compound	space group	theory	result
ordered CeBr0.5Cl2.5	Pm	r2SCAN+U	per-atom electron population of the occupied Ce(5d) states 1.5; per-atom electron population of the occupied Ce(4f) states 1.2; VBM-referenced center of mass of the occupied Ce 4f partial DOS -0.19 eV; per-atom electron population of the occupied Br(4p) states 5.3; VBM-referenced center of mass of the occupied Br 4p partial DOS -2.13 eV; per-atom electron population of the occupied Cl(3p) states 5.4
Rb2MgSnF6	Fm-3m	r2SCAN	per-atom electron population of the occupied Rb(4p) states 6.0; VBM-referenced center of mass of the occupied Rb 4p partial DOS -9.79 eV; per-atom electron population of the occupied Sn(5s) states 1.8; VBM-referenced center of mass of the occupied Sn 5s partial DOS -3.22 eV; per-atom electron population of the occupied Sn(5p) states 0.7; VBM-referenced center of mass of the occupied Sn 5p partial DOS -4.87 eV
Cu3AsO4	P-43m	r2SCAN	per-atom electron population of the occupied Cu(3d) states 9.8; band center ε_3d − EF of occupied Cu states -1.15 eV; per-atom electron population of the occupied As(4s) states 0.6; band center ε_4s − EF of occupied As states -11.74 eV; per-atom electron population of the occupied As(4p) states 1.3; band center ε_4p − EF of occupied As states -8.13 eV
Han purple (BaCuSi2O6)	I4/mmm	r2SCAN	per-atom electron population of the occupied Ba(5p) states 5.9; VBM-referenced center of mass of the occupied Ba 5p partial DOS -11.35 eV; per-atom electron population of the occupied Cu(3d) states 9.2; VBM-referenced center of mass of the occupied Cu 3d partial DOS -2.25 eV; per-atom electron population of the occupied Si(3p) states 0.9; VBM-referenced center of mass of the occupied Si 3p partial DOS -5.54 eV
C10H7F2N3O	P-1	r2SCAN+rVV10	per-atom electron population of the occupied N(2p) states 3.4; VBM-referenced center of mass of the occupied N 2p partial DOS -3.77 eV; per-atom electron population of the occupied F(2p) states 5.3; VBM-referenced center of mass of the occupied F 2p partial DOS -5.66 eV
HfTiZn	P4/nmm	r2SCAN	per-atom electron population of the occupied Hf(5d) states 3.2; band center ε_5d − EF of occupied Hf states -1.81 eV; per-atom electron population of the occupied Ti(3d) states 3.0; band center ε_3d − EF of occupied Ti states -1.31 eV; per-atom electron population of the occupied Zn(3d) states 9.9; band center ε_3d − EF of occupied Zn states -7.33 eV
Ni3(PO4)(P2O7)	P21/c	r2SCAN+U	per-atom electron population of the occupied Ni(3d) states 8.1; VBM-referenced center of mass of the occupied Ni 3d partial DOS -2.80 eV; per-atom electron population of the occupied P(3p) states 1.1; VBM-referenced center of mass of the occupied P 3p partial DOS -5.56 eV; per-atom electron population of the occupied O(2p) states 5.0; VBM-referenced center of mass of the occupied O 2p partial DOS -3.43 eV
C10H10FN2O2V	C2/c	r2SCAN+rVV10	per-atom electron population of the occupied N(2p) states 3.6; VBM-referenced center of mass of the occupied N 2p partial DOS -4.02 eV; per-atom electron population of the occupied H(1s) states 0.7; VBM-referenced center of mass of the occupied H 1s partial DOS -5.23 eV; per-atom electron population of the occupied V(3d) states 3.0; VBM-referenced center of mass of the occupied V 3d partial DOS -2.37 eV
Fe2O(CO3)2	C2/c	r2SCAN+U+rVV10	per-atom electron population of the occupied Fe(3d) states 5.7; VBM-referenced center of mass of the occupied Fe 3d partial DOS -5.07 eV; per-atom electron population of the occupied C(2p) states 1.4; VBM-referenced center of mass of the occupied C 2p partial DOS -6.31 eV; per-atom electron population of the occupied O(2p) states 4.8; VBM-referenced center of mass of the occupied O 2p partial DOS -3.27 eV
ordered CuGa0.5Al0.5Se2	I-42m	r2SCAN	per-atom electron population of the occupied Cu(3d) states 9.8; VBM-referenced center of mass of the occupied Cu 3d partial DOS -1.87 eV; per-atom electron population of the occupied Ga(4s) states 1.1; VBM-referenced center of mass of the occupied Ga 4s partial DOS -7.94 eV; per-atom electron population of the occupied Ga(4p) states 1.7; per-atom electron population of the occupied Al(3p) states 1.6
Ba2H2BrCl	P4mm	r2SCAN	per-atom electron population of the occupied Ba(5p) states 6.0; VBM-referenced center of mass of the occupied Ba 5p partial DOS -11.43 eV; per-atom electron population of the occupied H(1s) states 1.7; VBM-referenced center of mass of the occupied H 1s partial DOS -0.47 eV; per-atom electron population of the occupied Br(4p) states 5.8; VBM-referenced center of mass of the occupied Br 4p partial DOS -2.21 eV
VNi12Si3	P4/mmm	r2SCAN	per-atom electron population of the occupied V(3d) states 3.9; band center ε_3d − EF of occupied V states -3.15 eV; per-atom electron population of the occupied Ni(3d) states 8.9; band center ε_3d − EF of occupied Ni states -2.42 eV; per-atom electron population of the occupied Si(3p) states 3.0; band center ε_3p − EF of occupied Si states -5.28 eV
CaNbF6	C2	r2SCAN	per-atom electron population of the occupied Nb(4d) states 2.5; VBM-referenced center of mass of the occupied Nb 4d partial DOS -5.76 eV; per-atom electron population of the occupied F(2p) states 5.6; VBM-referenced center of mass of the occupied F 2p partial DOS -6.61 eV
Sr3LaMn2W2O12	P21	r2SCAN+U	per-atom electron population of the occupied La(5d) states 1.1; VBM-referenced center of mass of the occupied La 5d partial DOS -5.17 eV; per-atom electron population of the occupied La(4f) states 0.2; VBM-referenced center of mass of the occupied La 4f partial DOS -4.09 eV; per-atom electron population of the occupied Mn(3d) states 5.2; VBM-referenced center of mass of the occupied Mn 3d partial DOS -3.59 eV
KMnCrCl6	P-31c	r2SCAN+U+rVV10	per-atom electron population of the occupied K(3p) states 6.0; VBM-referenced center of mass of the occupied K 3p partial DOS -11.97 eV; per-atom electron population of the occupied Mn(3d) states 5.2; VBM-referenced center of mass of the occupied Mn 3d partial DOS -2.61 eV; per-atom electron population of the occupied Cr(3d) states 4.4; VBM-referenced center of mass of the occupied Cr 3d partial DOS -2.58 eV
perovskite EuPdH3	-	r2SCAN	per-atom electron population of the occupied Eu(5d) states 1.5; band center ε_5d − EF of occupied Eu states -4.41 eV; per-atom electron population of the occupied Eu(4f) states 6.9; band center ε_4f − EF of occupied Eu states -0.27 eV; per-atom electron population of the occupied Pd(4d) states 9.2; band center ε_4d − EF of occupied Pd states -3.90 eV
ScAgSn2	P4/mmm	r2SCAN	per-atom electron population of the occupied Sc(3d) states 2.0; band center ε_3d − EF of occupied Sc states -1.98 eV; per-atom electron population of the occupied Ag(4d) states 9.8; band center ε_4d − EF of occupied Ag states -5.23 eV; per-atom electron population of the occupied Sn(5s) states 1.5; band center ε_5s − EF of occupied Sn states -7.53 eV
Sc3HfAs4	Cmmm	r2SCAN	per-atom electron population of the occupied Sc(3d) states 1.8; band center ε_3d − EF of occupied Sc states -3.05 eV; per-atom electron population of the occupied Hf(5d) states 2.9; per-atom electron population of the occupied As(4s) states 1.6; band center ε_4s − EF of occupied As states -11.47 eV; per-atom electron population of the occupied As(4p) states 4.0
thallic bromide	R-3	r2SCAN+rVV10	per-atom electron population of the occupied Tl(6s) states 1.1; VBM-referenced center of mass of the occupied Tl 6s partial DOS -5.36 eV; per-atom electron population of the occupied Tl(6p) states 1.4; per-atom electron population of the occupied Br(4p) states 5.2; VBM-referenced center of mass of the occupied Br 4p partial DOS -1.14 eV
Zr2Cu7	C2/m	r2SCAN	per-atom electron population of the occupied Zr(4d) states 3.3; band center ε_4d − EF of occupied Zr states -2.37 eV; per-atom electron population of the occupied Cu(3d) states 9.7; band center ε_3d − EF of occupied Cu states -3.36 eV
La5Sn2Ge2	Cmce	r2SCAN	per-atom electron population of the occupied Sn(5p) states 3.0; band center ε_5p − EF of occupied Sn states -1.40 eV; per-atom electron population of the occupied Ge(4s) states 1.4; band center ε_4s − EF of occupied Ge states -8.00 eV; per-atom electron population of the occupied Ge(4p) states 2.9; band center ε_4p − EF of occupied Ge states -1.89 eV
La2Pd3Au	Fmmm	r2SCAN	per-atom electron population of the occupied La(5d) states 1.9; band center ε_5d − EF of occupied La states -2.62 eV; per-atom electron population of the occupied La(4f) states 0.2; band center ε_4f − EF of occupied La states -2.28 eV; per-atom electron population of the occupied Pd(4d) states 9.3; band center ε_4d − EF of occupied Pd states -2.80 eV
CaZnGaAl2	I4mm	r2SCAN	per-atom electron population of the occupied Zn(3d) states 9.9; band center ε_3d − EF of occupied Zn states -7.92 eV; per-atom electron population of the occupied Ga(4s) states 1.2; band center ε_4s − EF of occupied Ga states -6.89 eV; per-atom electron population of the occupied Ga(4p) states 2.9; band center ε_4p − EF of occupied Ga states -2.98 eV
SrVO3	P-1	r2SCAN+U	per-atom electron population of the occupied V(3d) states 3.0; VBM-referenced center of mass of the occupied V 3d partial DOS -3.75 eV; per-atom electron population of the occupied O(2p) states 5.0; VBM-referenced center of mass of the occupied O 2p partial DOS -3.87 eV
CrVO3	P1	r2SCAN+U	per-atom electron population of the occupied Cr(3d) states 4.1; VBM-referenced center of mass of the occupied Cr 3d partial DOS -3.12 eV; per-atom electron population of the occupied V(3d) states 3.1; VBM-referenced center of mass of the occupied V 3d partial DOS -2.45 eV; per-atom electron population of the occupied O(2p) states 5.0; VBM-referenced center of mass of the occupied O 2p partial DOS -4.60 eV
La2RhPdAs2O2	P-4m2	r2SCAN	per-atom electron population of the occupied Pd(4d) states 9.2; band center ε_4d − EF of occupied Pd states -3.97 eV; per-atom electron population of the occupied As(4s) states 1.6; band center ε_4s − EF of occupied As states -11.89 eV; per-atom electron population of the occupied As(4p) states 3.5; band center ε_4p − EF of occupied As states -3.97 eV
AuHfN	I4/mmm	r2SCAN	per-atom electron population of the occupied Au(5d) states 9.6; band center ε_5d − EF of occupied Au states -5.01 eV; per-atom electron population of the occupied Hf(5d) states 2.2; band center ε_5d − EF of occupied Hf states -4.84 eV; per-atom electron population of the occupied N(2p) states 4.1; band center ε_2p − EF of occupied N states -4.50 eV
LaPd2Sn	P63/mmc	r2SCAN	per-atom electron population of the occupied Sn(5s) states 1.4; band center ε_5s − EF of occupied Sn states -7.86 eV; per-atom electron population of the occupied Sn(5p) states 2.8; band center ε_5p − EF of occupied Sn states -2.76 eV
Pu2HBr3	C2/m	r2SCAN+U	per-atom electron population of the occupied Pu(6d) states 1.6; per-atom electron population of the occupied Pu(5f) states 5.7; band center ε_5f − EF of occupied Pu states -1.05 eV; per-atom electron population of the occupied H(1s) states 1.1; band center ε_1s − EF of occupied H states -4.77 eV; per-atom electron population of the occupied Br(4p) states 5.2
AgCoScF6	P-31c	r2SCAN+U	per-atom electron population of the occupied F(2p) states 5.7; VBM-referenced center of mass of the occupied F 2p partial DOS -4.38 eV
La3Ag3Zn8	Immm	r2SCAN	per-atom electron population of the occupied La(5d) states 3.0; band center ε_5d − EF of occupied La states -2.09 eV; per-atom electron population of the occupied La(4f) states 0.2; band center ε_4f − EF of occupied La states -1.51 eV; per-atom electron population of the occupied Ag(4d) states 9.8; band center ε_4d − EF of occupied Ag states -5.03 eV
BaZrSiO5	C2/c	r2SCAN	per-atom electron population of the occupied Ba(5p) states 5.9; VBM-referenced center of mass of the occupied Ba 5p partial DOS -9.91 eV; per-atom electron population of the occupied Zr(4d) states 1.8; VBM-referenced center of mass of the occupied Zr 4d partial DOS -2.80 eV; per-atom electron population of the occupied Si(3p) states 0.9; VBM-referenced center of mass of the occupied Si 3p partial DOS -3.71 eV